DFT results

Q: What does r2SCAN+rVV10 give for Ti3Ni3Sb4 (I-43d)?
A: The theoretical density is 7.76 g/cm^3 and the cohesive energy Ec is 4.51 eV atom⁻¹.

Q: What does DFT-PBE give for MnLiF3 (Pna21)?
A: The maximum local moment m_max is 4.11 μ_B, the magnetisation μ0M is 0.00 T and the energy gain of the FM state over the most stable alternative spin configuration is -24 meV per magnetic atom.

Q: What does DFT-PBE give for LuPd3S4 (Pm-3n)?
A: The theoretical density is 6.96 g/cm^3, the E_compound − E_competing phases is 38 meV/atom, the cohesive energy Ec is 4.28 eV atom⁻¹ and the electronic density of states at the Fermi level N(EF) is 0.45 per eV per atom.

Task: estimate the r2SCAN+rVV10 result for KYBe4N4 (P4/nbm).
Answer: magnetization M 0.00 μB/atom